Calculated properties

Crystal	Space group	System	Functional	Result
MgCdZn2P4	P2_1	-	r2SCAN	net moment 0.0 μB per atom
Au3NbTe4	P-43m	temperature: 900, bands: hse06, carriers: electrons, doping: 19	AMSET without the carriers' screening of phonons (r2SCAN's bands fitted to HSE06's, with spin-orbit coupling)	mobility of electrons at 900 K by AMSET 6 cm²/(V s); mobility of electrons at 900 K by AMSET along the second-best axis 6 cm²/(V s); share of polar phonons in the pure crystal's scattering of electrons at 900 K 87 %; rate at which polar phonons scatter electrons in the pure crystal at 900 K 97.8 per ps; mobility with 10¹⁹ electrons per cm³ at 900 K by AMSET 4 cm²/(V s); conductivity with 10¹⁹ electrons per cm³ at 900 K by AMSET 7 S/cm